{"compound": "C6H6BNO4", "space_group": "P2_1/c", "method": "r2SCAN+rVV10", "n-type DOS effective mass [m0]": 7.8, "effective conduction band density of states (300 K) [cm⁻³]": 5.4e+20, "energy separation to the next conduction band [eV]": 0.00, "mh* [m0]": 3.8, "density of states effective mass of holes [m0]": 5.4, "NV (300 K) [cm⁻³]": 3.2e+20}
{"compound": "In2O3", "space_group": "R-3", "method": "r²SCAN", "n-type DOS effective mass [m0]": 0.21, "effective conduction band density of states (300 K) [cm⁻³]": 2.4e+18, "energy separation to the next conduction band [eV]": 3.91, "mh* [m0]": 3.0, "density of states effective mass of holes [m0]": 11, "NV (300 K) [cm⁻³]": 9.2e+20}
{"compound": "ordered Mg0.25Cd0.75Te", "space_group": "I-42m", "method": "r2SCAN+rVV10", "n-type DOS effective mass [m0]": 0.13, "effective conduction band density of states (300 K) [cm⁻³]": 1.2e+18, "energy separation to the next conduction band [eV]": 1.21, "mh* [m0]": 0.67, "density of states effective mass of holes [m0]": 1.9, "NV (300 K) [cm⁻³]": 6.5e+19}
{"compound": "C12H11Br2NO2", "space_group": "P-1", "method": "r2SCAN+rVV10", "n-type DOS effective mass [m0]": 9.7, "effective conduction band density of states (300 K) [cm⁻³]": 7.6e+20, "energy separation to the next conduction band [eV]": 0.01, "mh* [m0]": 4.2, "density of states effective mass of holes [m0]": 5.6, "NV (300 K) [cm⁻³]": 3.3e+20}
{"compound": "InGaGeF6", "space_group": "P3m1", "method": "r2SCAN+rVV10", "n-type DOS effective mass [m0]": 1.7, "effective conduction band density of states (300 K) [cm⁻³]": 5.4e+19, "energy separation to the next conduction band [eV]": 1.21, "mh* [m0]": 6.2, "density of states effective mass of holes [m0]": 11, "NV (300 K) [cm⁻³]": 8.7e+20}
{"compound": "Rb2CeUO6", "space_group": "Fm-3m", "method": "r²SCAN", "n-type DOS effective mass [m0]": 45, "effective conduction band density of states (300 K) [cm⁻³]": 7.5e+21, "energy separation to the next conduction band [eV]": 0.14, "mh* [m0]": 1.1, "density of states effective mass of holes [m0]": 3.1, "NV (300 K) [cm⁻³]": 1.4e+20}
{"compound": "Na6PdP2", "space_group": "R-3m", "method": "r²SCAN", "n-type DOS effective mass [m0]": 1.6, "effective conduction band density of states (300 K) [cm⁻³]": 4.9e+19, "energy separation to the next conduction band [eV]": 1.53, "mh* [m0]": 1.6, "density of states effective mass of holes [m0]": 3.5, "NV (300 K) [cm⁻³]": 1.6e+20}
{"compound": "ordered Cs0.5Na0.5NH2", "space_group": "P3_221", "method": "r²SCAN", "n-type DOS effective mass [m0]": 0.43, "effective conduction band density of states (300 K) [cm⁻³]": 7.2e+18, "energy separation to the next conduction band [eV]": 1.51, "mh* [m0]": 21, "density of states effective mass of holes [m0]": 15, "NV (300 K) [cm⁻³]": 1.5e+21}
{"compound": "KBaAmWO6", "space_group": "F-43m", "method": "r²SCAN", "n-type DOS effective mass [m0]": 1.5, "effective conduction band density of states (300 K) [cm⁻³]": 4.8e+19, "ΔE to next CB (same spin) [eV]": 1.06, "separation between the spin-up and spin-down conduction band minima [eV]": 0.68, "mh* [m0]": 2.2, "density of states effective mass of holes [m0]": 3.0}
{"compound": "C22H20N4O6", "space_group": "P-1", "method": "r2SCAN+rVV10", "n-type DOS effective mass [m0]": 2.8, "effective conduction band density of states (300 K) [cm⁻³]": 1.2e+20, "energy separation to the next conduction band [eV]": 1.14, "mh* [m0]": 39, "density of states effective mass of holes [m0]": 16, "NV (300 K) [cm⁻³]": 1.6e+21}
{"compound": "Li2Mn(CO3)(PO4)", "space_group": "P2_1/m", "method": "r2SCAN+U", "n-type DOS effective mass [m0]": 2.9, "effective conduction band density of states (300 K) [cm⁻³]": 1.2e+20, "ΔE to next CB (same spin) [eV]": 0.17, "separation between the spin-up and spin-down conduction band minima [eV]": 2.22, "mh* [m0]": 7.2, "density of states effective mass of holes [m0]": 8.5}
{"compound": "In3CrS6", "space_group": "R3", "method": "r²SCAN", "n-type DOS effective mass [m0]": 3.1, "effective conduction band density of states (300 K) [cm⁻³]": 1.3e+20, "ΔE to next CB (same spin) [eV]": 0.20, "mh* [m0]": 3.6, "density of states effective mass of holes [m0]": 6.0, "NV (300 K) [cm⁻³]": 3.7e+20}
{"compound": "KSb4O6I", "space_group": "P6/mmm", "method": "r²SCAN", "n-type DOS effective mass [m0]": 1.3, "effective conduction band density of states (300 K) [cm⁻³]": 3.5e+19, "energy separation to the next conduction band [eV]": 0.00, "mh* [m0]": 0.89, "density of states effective mass of holes [m0]": 2.2, "NV (300 K) [cm⁻³]": 8.3e+19}
{"compound": "Rb3MnSc3S8", "space_group": "R-3m", "method": "r2SCAN+rVV10", "n-type DOS effective mass [m0]": 1.4, "effective conduction band density of states (300 K) [cm⁻³]": 4.1e+19, "ΔE to next CB (same spin) [eV]": 0.27, "mh* [m0]": 0.79, "density of states effective mass of holes [m0]": 2.0, "NV (300 K) [cm⁻³]": 6.9e+19}
{"compound": "NaPbBr2Cl", "space_group": "Cmcm", "method": "r2SCAN+rVV10", "n-type DOS effective mass [m0]": 0.73, "effective conduction band density of states (300 K) [cm⁻³]": 1.6e+19, "energy separation to the next conduction band [eV]": 0.87, "mh* [m0]": 3.1, "density of states effective mass of holes [m0]": 7.5, "NV (300 K) [cm⁻³]": 5.1e+20}
{"compound": "Sr3Sc2MoO9", "space_group": "C2/m", "method": "r²SCAN", "n-type DOS effective mass [m0]": 5.8, "effective conduction band density of states (300 K) [cm⁻³]": 3.5e+20, "energy separation to the next conduction band [eV]": 0.00, "mh* [m0]": 3.6, "density of states effective mass of holes [m0]": 8.4, "NV (300 K) [cm⁻³]": 6.1e+20}
{"compound": "PuF5", "space_group": "I4/m", "method": "r2SCAN+rVV10", "n-type DOS effective mass [m0]": 28, "effective conduction band density of states (300 K) [cm⁻³]": 3.7e+21, "ΔE to next CB (same spin) [eV]": 0.29, "mh* [m0]": 45, "density of states effective mass of holes [m0]": 23, "NV (300 K) [cm⁻³]": 2.7e+21}
{"compound": "C13H12O4", "space_group": "P2_1", "method": "r2SCAN+rVV10", "n-type DOS effective mass [m0]": 8.3, "effective conduction band density of states (300 K) [cm⁻³]": 6e+20, "energy separation to the next conduction band [eV]": 0.14, "mh* [m0]": 4.5, "density of states effective mass of holes [m0]": 10, "NV (300 K) [cm⁻³]": 8.1e+20}
{"compound": "Ca2V2O7", "space_group": "P-1", "method": "r²SCAN", "n-type DOS effective mass [m0]": 26, "effective conduction band density of states (300 K) [cm⁻³]": 3.2e+21, "energy separation to the next conduction band [eV]": 0.05, "mh* [m0]": 8.1, "density of states effective mass of holes [m0]": 6.2, "NV (300 K) [cm⁻³]": 3.9e+20}
{"compound": "PrGdZn2As2O2", "space_group": "P4mm", "method": "r²SCAN", "n-type DOS effective mass [m0]": 0.33, "effective conduction band density of states (300 K) [cm⁻³]": 4.8e+18, "ΔE to next CB (same spin) [eV]": 0.18, "mh* [m0]": 0.43, "density of states effective mass of holes [m0]": 2.0, "NV (300 K) [cm⁻³]": 7.3e+19}
{"compound": "C8H13NO2", "space_group": "P21", "method": "r2SCAN+rVV10", "n-type DOS effective mass [m0]": 4.7, "effective conduction band density of states (300 K) [cm⁻³]": 2.6e+20, "energy separation to the next conduction band [eV]": 0.00, "mh* [m0]": 11, "density of states effective mass of holes [m0]": 8.2, "NV (300 K) [cm⁻³]": 5.8e+20}
{"compound": "2H-SnS2", "space_group": "P-3m1", "method": "r2SCAN+rVV10", "n-type DOS effective mass [m0]": 1.7, "effective conduction band density of states (300 K) [cm⁻³]": 5.7e+19, "energy separation to the next conduction band [eV]": 3.21, "mh* [m0]": 1.2, "density of states effective mass of holes [m0]": 5.7, "NV (300 K) [cm⁻³]": 3.4e+20}
{"compound": "Cs2AgSbBr6 double perovskite", "space_group": "Fm-3m", "method": "r2SCAN+rVV10", "n-type DOS effective mass [m0]": 0.71, "effective conduction band density of states (300 K) [cm⁻³]": 1.5e+19, "energy separation to the next conduction band [eV]": 2.17, "mh* [m0]": 0.36, "density of states effective mass of holes [m0]": 1.0, "NV (300 K) [cm⁻³]": 2.6e+19}
{"compound": "RbBiIF3", "space_group": "C2/m", "method": "r²SCAN", "n-type DOS effective mass [m0]": 6.6, "effective conduction band density of states (300 K) [cm⁻³]": 4.3e+20, "energy separation to the next conduction band [eV]": 0.15, "mh* [m0]": 0.96, "density of states effective mass of holes [m0]": 2.8, "NV (300 K) [cm⁻³]": 1.2e+20}